Calculated properties

hcp Y (P63/mmc), -0.75% biaxial strain in the (11-20) plane; GGA-PBEsol; lattice constant a 3.582 Å; lattice constant c 5.555 Å; density 4.754 g/cm³; mean distance to the nearest neighbour 3.466 Å; shortest distance from Y to its first shell of neighbours 3.466 Å; longest distance from Y to its first shell of neighbours 3.615 Å [experiment: unstrained Y (hcp, P63/mmc): density = 4.472 g/cm³ (298 K); unstrained Y (hexagonal, P63/mmc): a = 3.65, c = 5.73 Å]